| compound | symmetry | system | method | remark | result |
|---|---|---|---|---|---|
| ZnO | P63mc | wurtzite structure, in tension along [2-1-10], other stresses relaxed | HSE06 on r2SCAN geometries | on a coarse k-mesh that may miss the band edges | band gap (at r2SCAN's highest stress) 2.38 eV |
| Σ43 (335)[1-10] symmetric tilt grain boundary in diamond-cubic Ge | - | - | HSE | from thin grains and few k-points, so it can be tenths of an eV off; may depend on the cell's size | computed band gap 0.77 eV; highest occupied level relative to the bulk valence band maximum -0.21 eV; lowest empty level relative to the bulk conduction band minimum -0.15 eV |
| ZnS | No. 216 | (111) cleavage, cut between atomic planes 2.34 Å apart, with Zn outermost on one side and S on the other | r²SCAN | on a k-mesh that may miss the band edges | computed band gap (at a rigid opening of 0.15 Å) 2.56 eV; computed band gap (at a rigid opening of 0.3 Å) 2.31 eV; computed band gap (at a rigid opening of 0.45 Å) 1.98 eV; computed band gap (at a rigid opening of 0.6 Å) 1.62 eV; computed band gap (at a rigid opening of 0.8 Å) 1.13 eV; computed band gap (at a rigid opening of 1.05 Å) 0.57 eV |
| MgO | No. 225 | (110) cleavage, cut between atomic planes 1.48 Å apart, with Mg and O outermost on both sides | r²SCAN | on a k-mesh that may miss the band edges | computed band gap (at a rigid opening of 0.15 Å) 5.49 eV; computed band gap (at a rigid opening of 0.3 Å) 5.16 eV; computed band gap (at a rigid opening of 0.45 Å) 4.80 eV; computed band gap (at a rigid opening of 0.56 Å) 4.54 eV; computed band gap (at a rigid opening of 0.6 Å) 4.44 eV; computed band gap (at a rigid opening of 0.8 Å) 3.97 eV |
| Σ39 (752)[-111] symmetric tilt grain boundary in diamond-cubic Si | - | - | HSE | from thin grains and few k-points, so it can be tenths of an eV off | computed band gap 1.42 eV; highest occupied level relative to the bulk valence band maximum -0.05 eV; lowest empty level relative to the bulk conduction band minimum 0.23 eV |
| the Σ3 (55-7)/(-1-13)[1-10] asymmetric tilt grain boundary in diamond-cubic C | - | - | GGA-PBEsol | from thin grains and few k-points, so it can be tenths of an eV off; a lower structure may exist; may depend on the cell's size | computed band gap 4.14 eV |
| Σ5 (210)[001] symmetric tilt grain boundary in rutile TiO2 | - | - | HSE | from thin grains and few k-points, so it can be tenths of an eV off; may depend on the cell's size; a lower structure may exist | computed band gap 3.49 eV; highest occupied level relative to the bulk valence band maximum -0.11 eV; lowest empty level relative to the bulk conduction band minimum 0.00 eV |
| MoS2 | No. 194 | (0001) cleavage, 2H polytype, cut between atomic planes 3.10 Å apart, with S outermost on both sides | r2SCAN+rVV10 | on a k-mesh that may miss the band edges | computed band gap (at a rigid opening of 1.05 Å) 1.12 eV; computed band gap (at a rigid opening of 1.4 Å) 1.12 eV; computed band gap (at a rigid opening of 1.9 Å) 1.12 eV; computed band gap (at a rigid opening of 2.6 Å) 1.13 eV; computed band gap (at a rigid opening of 3.6 Å) 1.13 eV |